Computed values

| crystal | symmetry | case | theory | remark | result |
|---|---|---|---|---|---|
| molybdenum (Mo) | Im3̄m | substrate-free layer, 0.63 nm thick, parallel to the (100) plane, 4 atomic planes, ordered array of 10.1 F adatoms per nm² on the upper surface, at 300 K, current flow in the [001] direction | r2SCAN | not checked against measurements | ballistic conductance per width 6.84 G₀/nm; ballistic conductance per cross-sectional area 0.840 ×10¹⁵ S/m²; ratio to the bulk's ballistic conductance per area 0.683; ratio to the bulk's conductivity (at the same constant relaxation time) 0.433 |
| tantalum(III) nitride (TaN) | P6̄m2 | random substitution of nitrogen by oxygen, c = 2.9/100 per lattice site, or 6% relative to N sites only | PBEsol | - | root-mean-square displacement of the atoms from their lattice sites 0.01 Å; largest principal strain against the perfect crystal at equal volume (in any cell, uncertain by up to 2 points) 0.1 % |
| amorphous WO₃ with 4.1 OH/nm² (model of the native oxide on W) | - | reaction Ru(acac)2(CO)2 → Ru(acac)(CO)2* + acac* (Ru(acac)2(CO)2 = bis(acetylacetonato)dicarbonylruthenium), cell footprint 1.46 nm², gas pressure set to 10 Pa | transition-state theory on r2SCAN+rVV10 | this method missed its lab check on sticking probabilities; one patch of a glass that a learned potential made; the product can fall back, so it assumes a further step that takes 1 s; with estimated vibrations | log10 of the net rate per site in s⁻¹, ignoring competing reactions (150 °C) -16.8; log10 of the net rate per site in s⁻¹, ignoring competing reactions (250 °C) -15.0; log10 of the net rate per site in s⁻¹, ignoring competing reactions (350 °C) -15.1; log10 of the net rate per site in s⁻¹, ignoring competing reactions (450 °C) -15.3 |
| reaction CFCl₂I(g) + e⁻ → CCl₂I⁺(g) + F⁻(g) + e⁻ | - | - | r2SCAN-D4//ωB97X-D3(BJ) | not checked against measurements | thermochemical threshold energy at 0 K 8.78 eV |